Calculated properties

1. Q³ α-cristobalite SiO2(101) surface (4.9 SiOH nm⁻²), band of the antisymmetric deformation of CH3 bonded to Si (6 modes per cell) at the reacting site before the step O-SiMe3* + Al2Me6 → O-Al2Me5* + SiMe4 (earlier: SiMe3(NMe2) binds at O-H and loses NMe2 as HNMe2), cell area 1.6 nm²: r²SCAN+rVV10 (remark: such values missed their lab check in r2SCAN+rVV10) harmonic band position averaged over modes with intensities as weights 1457 cm^-1, harmonic wavenumber with deuterium substituted for hydrogen 1050 cm^-1
2. alpha-SnO [P4/nmm], vacancy of O next to interstitial H, charge +1, Cs but nearly D2d symmetry, local vibrational mode: the highest of 3: PBEsol at r²SCAN's lattice (remark: the H fills the vacancy) harmonic wavenumber for a supercell of 72 lattice sites with single-k-point sampling 833 cm^-1
3. pristine Ir(111), band of the bend of CH bonded to two C, Ir and Pt (mixed with the C-C stretch of CH bonded to two C and Pt; C-C stretch of CH2 bonded to C and Ir; the 3rd highest in wavenumber of 5 such; one mode per cell) at the reacting site after the step Pt(MeCp)Me3 → C9H15Pt* + H* (Pt(MeCp)Me3 dissociates at a C-H bond of the ring's methyl), cell area 1.0 nm²: rev-vdW-DF2 (remark: such values missed their lab check in r2SCAN+rVV10; the product may have lower forms) harmonic vibrational frequency 1169 cm^-1
4. TiN(111), with a full layer of NH in the places of the next N, band of the skeletal bend at Mo bonded to Cl, N and two O (one mode per cell) at the reacting site after the step N-H* + MoO2Cl2 → N-MoO2Cl* + HCl, 0.9 nm² cell: rev-vdW-DF2 (remark: such values missed their lab check in r2SCAN+rVV10; an idealized termination; the product may have lower forms) harmonic vibrational frequency 307 cm^-1
5. bare α-Al2O3(0001), band of the antisymmetric Al-O stretch of O bonded to three Al and Mo (the higher in wavenumber of 2 such; one mode per cell) at the reacting site after the step MoF6 → MoF5* + F*, 1.4 nm² cell: rev-vdW-DF2 (remark: such values missed their lab check in r2SCAN+rVV10; the product may have lower forms) harmonic vibrational frequency 757 cm^-1
6. CuAu-type GaInAs2, Si_In–Zn_Ga center, In and Ga in alternate (001) planes (the real alloy is mostly random), charge 0, C1 symmetry, local vibrational mode: the highest of 3: PBEsol at r²SCAN's lattice harmonic wavenumber for a supercell of 64 lattice sites with single-k-point sampling 357 cm^-1
7. wurtzite aluminium nitride [P6_3mc, no. 186], B_Al–Si_Al center, charge +1, C1 symmetry, local vibrational mode: the 3rd highest of 4, mostly of atoms other than the defect's B and Si, in a phonon gap: r²SCAN (remark: its lab check passed, but had no case like this) harmonic frequency 604 cm^-1, mode wavenumber in the harmonic approximation (one N 1.55 Å from the defect's B labelled as ¹⁵N rather than ¹⁴N) 598 cm^-1
8. HfO2 (hafnium dioxide) [Pca2_1, no. 29], C_O–N_O center, charge +1, at a 4-fold site of O, C1 symmetry, local vibrational mode: the only one, mainly a stretch of N-C: HSE06 at r²SCAN's lattice (remark: its lab check passed, but had no case like this) harmonic frequency 1402 cm^-1
9. otherwise H-terminated Si(110), band of the umbrella of SiH3 bonded to Si (one mode per cell) at the reacting site after the step Si2H6(g) → Si2H5* + H* (at two bonded surface atoms (bare Si and bare Ge)), cell area 1.3 nm²: PBEsol (remark: the product may have lower forms) harmonic vibrational frequency 811 cm^-1
10. B1 magnesium monoxide, Ga_Mg–H_i center, charge 0, C3v symmetry, local vibrational mode: the highest of 2, mainly a stretch of Ga-H: r²SCAN harmonic frequency 2327 cm^-1, harmonic frequency with the defect's H replaced by D 1660 cm^-1
11. pristine Cu(110), band of the symmetric Cu-Cl stretch of Cl bonded to two Cu (one mode per cell) at the reacting site after the step MoO2Cl2 → MoO2Cl* + Cl*, cell area 1.1 nm²: rev-vdW-DF2 (remark: such values missed their lab check in r2SCAN+rVV10; the product may have lower forms) harmonic vibrational frequency 308 cm^-1
12. hafnon (hafnium(IV) silicate), P_Si–Si_Hf center, charge +1, Cs symmetry, local vibrational mode: the highest of 2: HSE06 at r²SCAN's lattice (remark: its lab check passed, but had no case like this; the structure may be metastable in r2SCAN; may lie within the host's longitudinal optical band) harmonic frequency 1179 cm^-1
13. (2×1)-reconstructed Ge(100) surface with each dimer capped by one SH and one H and all SH on the same side of the row, band of the S-H stretch of weakly hydrogen-bonded SH bonded to Ge (the lower in wavenumber of 2 such; one mode per cell) at the reacting site after the step S-H* + Hf(NMe2)4 → S-Hf(NMe2)3* + HNMe2, cell area 1.3 nm²: rev-vdW-DF2 (remark: the product may have lower forms) harmonic vibrational frequency 2380 cm^-1
14. pristine Mo(110), band of the symmetric Mo-N stretch of N bonded to two C and two Mo (mixed with the motion of the slab's own bonds; one mode per cell) at the reacting site before the step NMe2* → MeN=CH2* + H* (earlier: NMe2 is adsorbed alone), cell area 1.1 nm²: r²SCAN+rVV10 (remark: such values missed their lab check in r2SCAN+rVV10) harmonic vibrational frequency 317 cm^-1, harmonic wavenumber with deuterium substituted for hydrogen 293 cm^-1
15. Ru(0001), with a quarter layer of O in hcp hollows (2×2), band of the skeletal bend at N bonded to two C and two Ru (mixed with the antisymmetric Ru-N stretch of N bonded to two C and two Ru; the 2nd highest in wavenumber of 3 such; one mode per cell) at the reacting site after the step Ti(NMe2)4 → Ti(NMe2)3* + NMe2*, 1.0 nm² cell: r²SCAN+rVV10 (remark: such values missed their lab check in r2SCAN+rVV10; the product may have lower forms) harmonic vibrational frequency 447 cm^-1
16. wurtzite GaN [P63mc], P on N's site next to a vacancy of N, charge +3, Cs symmetry, local vibrational mode: the 2nd highest of 3, in a phonon gap: PBEsol at r²SCAN's lattice (remark: its lab check passed, but had no case like this) harmonic frequency 416 cm^-1
17. 4H-SiC [P63mc], B on Si's site next to Sc on Si's site, 4H polytype, charge 0, C1 symmetry, local vibrational mode: the 3rd highest of 3, mostly of atoms other than the defect's B, in a phonon gap: HSE06 at r²SCAN's lattice (remark: its lab check passed, but had no case like this) harmonic frequency 683 cm^-1
18. zincblende gallium monoarsenide [F-43m, no. 216], Si_Ga–V_Ga center, charge 0, Cs symmetry, local vibrational mode: the 3rd highest of 3: PBEsol at r²SCAN's lattice (remark: the ground state's spin is unsure) harmonic wavenumber for a supercell of 64 lattice sites with single-k-point sampling 347 cm^-1
19. (0001) face of beta-Si3N4 carrying 6.0 NH2 sites and 6.0 NH sites per nm², band of the Hf-N stretch of NH2 bonded to Hf (one mode per cell) at the reacting site before the step N-HfCl2(NH2)* + NH3 → N-HfCl(NH2)2* + HCl (earlier: HfCl4 binds at N-H and loses Cl as HCl, then NH3 replaces the grafted group's Cl with NH2, releasing HCl), cell area 1.5 nm²: r²SCAN+rVV10 (remark: such values missed their lab check in r2SCAN+rVV10; less sure, as it couples to atoms that were held) harmonic vibrational frequency 506 cm^-1
20. pristine Rh(111), band of the umbrella of CH3 bonded to two Rh (mixed with the antisymmetric deformation of CH3 bonded to two Rh; one mode per cell) at the reacting site after the step AlMe3 → AlMe2* + Me*, cell area 1.0 nm²: r²SCAN+rVV10 (remark: such values missed their lab check in r2SCAN+rVV10; the product may have lower forms) harmonic vibrational frequency 1328 cm^-1, harmonic wavenumber with deuterium substituted for hydrogen 989 cm^-1
21. 3C-gallium monophosphide, Cd_Ga–O_P center, charge 0, C3v symmetry, local vibrational mode: the only one, in a phonon gap: PBEsol at r²SCAN's lattice (remark: its lab check passed, but had no case like this) harmonic wavenumber for a supercell of 64 lattice sites with single-k-point sampling 275 cm^-1
22. pristine Al(111), band of the skeletal bend at CH bonded to two C (mixed with the bend of CH bonded to two C; the higher in wavenumber of 2 such; one mode per cell) at the reacting site after the step RuCp2 → Ru(C5H5)* + C5H5*, cell area 1.1 nm²: PBEsol (remark: such values missed their lab check in r2SCAN+rVV10; the product may have lower forms) harmonic vibrational frequency 801 cm^-1
23. a-InGaZnO4 terminated by OH at an areal density of 6.9 nm⁻², band of the symmetric Si-O stretch of O bonded to Ga and Si (mixed with the bend of OH bonded to Ga and In; Ga-O stretch of O bonded to Ga and Si; one mode per cell) at the reacting site after the step O-H* + O-SiH3* → (O)2SiH2* + H2 (earlier: SiH3(NiPr2) binds at O-H and loses NiPr2 as HNiPr2), cell area 1.2 nm²: r²SCAN+rVV10 (remark: such values missed their lab check in r2SCAN+rVV10; one small patch, and a learned potential made the glass; the product may have lower forms) harmonic vibrational frequency 954 cm^-1, harmonic wavenumber with deuterium substituted for hydrogen 954 cm^-1
24. 2H-tungsten(IV) selenide, O_Se–O_Se center, 2H polytype, at the measured lattice, charge 0, D3h symmetry, local vibrational mode: the 3rd highest of 4, shared by the defect's O and O, 2-fold degenerate: r²SCAN harmonic frequency 482 cm^-1, vibrational frequency in the harmonic approximation with both oxygen atoms of the defect as oxygen-18 rather than oxygen-16 456 cm^-1
25. zincblende zinc monoselenide, Cl_Se–N_Se center, charge 0, Cs symmetry, local vibrational mode: the 2nd highest of 4: r²SCAN harmonic frequency 545 cm^-1, harmonic wavenumber for a supercell of 64 lattice sites with single-k-point sampling 549 cm^-1, harmonic vibrational frequency with the defect's ¹⁴N replaced by ¹⁵N 528 cm^-1
26. ZrO2(001) (monoclinic, hydroxylated, 7.5 bridging OH/nm²), band of the bend of OH bonded to two Zr (the highest in wavenumber of 4 such; one mode per cell) at the reacting site after the step O-H* + HfCl4 → O-HfCl3* + HCl, cell area 1.1 nm²: r²SCAN+rVV10 (remark: such values missed their lab check in r2SCAN+rVV10; the product may have lower forms) harmonic vibrational frequency 1127 cm^-1, harmonic wavenumber with deuterium substituted for hydrogen 816 cm^-1
27. pristine W(110), band of the rock of CH3 bonded to N (the highest in wavenumber of 3 such; one mode per cell) at the reacting site after the step SiMe3(NMe2) → SiMe3* + NMe2*, cell area 1.1 nm²: r²SCAN+rVV10 (remark: such values missed their lab check in r2SCAN+rVV10; the product may have lower forms) harmonic vibrational frequency 1188 cm^-1, harmonic wavenumber with deuterium substituted for hydrogen 1057 cm^-1
28. clean Si0.5Ge0.5(001)(2×1), gain peak (mostly the Si-H stretch of SiH bonded to two Ge and Si) in the infrared difference spectrum (after less before, reacting groups only, field normal to the surface, 20 cm-1 line width) of the step BH3(g) → BH2* + H* (at the two atoms of one dimer (bare Si and bare Si)), cell area 2.5 nm²: r²SCAN+rVV10 (remark: the product may have lower forms) harmonic vibrational frequency 2124 cm^-1